We ran harmonic transition-state theory on r²SCAN+rVV10//rev-vdW-DF2 on scission of surface-bound SiHOH into surface-bound OH and SiH on Ru(0001) (remark: the same calculation in rev-vdW-DF2 missed its lab check on barriers; the barrier may be far too high, as the path may not begin at the reactant's lowest pose) and found that its log10(k_rev/s⁻¹) at 300 °C, per site at unit coverages is 7.5.